DFT results

At the hybrid DFT (HSE06) level, Ni₅AgSe (space group P4/mmm) shows a density of states N(E) averaged over approximately E_F ± 0.2 eV of 0.495 states/eV per atom.
According to optB88-vdW, HfMoN2 (space group P4/mmm) has a density of states N(E) averaged over approximately E_F ± 0.2 eV of 0.671 states/eV per atom and a ⟨v_F⟩ of 4.704 10⁵ m/s.
At the optB88-vdW level, MoPt₂ (space group Immm) ((010) in-plane biaxial strain of -1%) shows a density of states N(E) averaged over approximately E_F ± 0.2 eV of 0.621 states/eV per atom and a ⟨v_F⟩ of 5.374 10⁵ m/s.
According to BEEF-vdW, NiIr₃Ga₄ (space group Im3̄m) has a density of states N(E) averaged over approximately E_F ± 0.2 eV of 0.611 states/eV per atom.